Computed values

HSE06 on r²SCAN geometries gives an O atom (bonded to 4 In; 3.82 Å from the defect) at interstitial H (charge +1; as a hydroxyl; nearest metals Ga at 2.3 Å, Ga at 2.6 Å, In at 2.8 Å, In at 3.1 Å and In at 3.1 Å) in non-crystalline InGaZnO₄ formed by cooling at 3 kelvin per picosecond (remark: such values missed their lab check; a learned potential made the glass) a quadrupole coupling C_Q of ¹⁷O of 3.19 MHz.